Calculations on full-Heusler Ba2AuSb with DFT-HSE06 yield a calculated direct band gap of 1.352 eV.